FeCo<sub>11</sub>Ni<sub>3</sub>Cu<sub>3</sub> intermetallic (space group P3), long dopant–dopant distance / AM05 / DOS near E<sub>F</sub> (about ±0.4 eV): 0.999 states/eV per atom / DOS spin polarization near E<sub>F</sub>: -58.14 % / net spin magnetic moment per cell: 44.3 Bohr magnetons / maximum local spin moment: 2.474 Bohr magnetons